At the DFT (r2SCAN) level, Bi6TeO12 in R-3 shows a formation energy per atom of -1.28 eV per atom.
According to r2SCAN+rVV10, GaGe2Te3 in P3m1 has a formation energy per atom of -0.14 eV per atom.
At the r2SCAN+rVV10 level, RbLiS in P4/nmm shows a formation energy per atom of -1.41 eV per atom.
At the HSE06+D3 level, KCdP in Pnma shows a formation energy per atom of -0.45 eV per atom.
At the DFT (r2SCAN) level, SrLaScO4 in Cmcm shows a formation energy per atom of -3.13 eV per atom.
At the DFT (r2SCAN) level, Tc3C in P6_3/mmc shows a formation energy per atom of 0.19 eV per atom.
At the DFT (r2SCAN) level, LaRhAlSi in Cmcm shows a formation energy per atom of -0.93 eV per atom.
According to DFT (r2SCAN), ZrAsS in Immm has a formation energy per atom of -1.42 eV per atom.
At the r2SCAN+rVV10 level, olivine-type Ca2SiSe4 shows a formation energy per atom of -1.54 eV per atom.
According to r2SCAN+rVV10, MgBeF4 in Cmcm has a formation energy per atom of -3.67 eV per atom.
At the DFT (r2SCAN) level, ScRh4Ir in C2/m shows a formation energy per atom of -0.46 eV per atom.
According to DFT (PBE), La4BC4N in Pm has a formation energy per atom of -0.40 eV per atom.